First-principles data

GaN (P63mc), cleavage through a sheet of interstitial H in the (10-10) plane, wurtzite structure, 12.09 H per nm² or 2 per primitive cell of the plane, neutral cell, cut between atomic planes 1.84 Å apart, with Ga and N outermost on both sides, with H in the crystal before cleaving
functional: r²SCAN
remark: the guests' form in the crystal is probably only metastable
net Bader charge of hydrogen, the lower of its 2 different values: 0.35 e
H QTAIM charge (higher of 2 unique values): 0.36 e
distance from hydrogen to the closest nitrogen atom (lesser of 2 distinct values): 1.015 Å
nearest-neighbor H–N distance (larger of 2 distinct values): 1.027 Å
expansion perpendicular to the sheet: 1.01 Å